Simulation summary

crystal; space group; case; theory; result
Te4As3PSe2; Cm; on the lattice of Te4As3PS2; rVV10; "average nearest-neighbour interatomic distance 2.737 angstrom; average nearest-neighbor distance at the 6-coordinate Se site 2.876 angstrom"
Mg4ZnSSe4; P1; -3% uniaxial strain along [001]; TASK; calculated Eg (direct) 4.548 eV